CoMnS3 [P2_1/m, no. 11], (010) slab, 8.2 Å thick by HSE06 (remark: doubtful) -> work function φ 5.77 eV
Ca2RhZn3, thin (10-10)-oriented layer, ~9 Å thick, indexed on the ordered crystal's axes, outermost Ca replaced by Ba by mBEEF -> work function φ 2.02 eV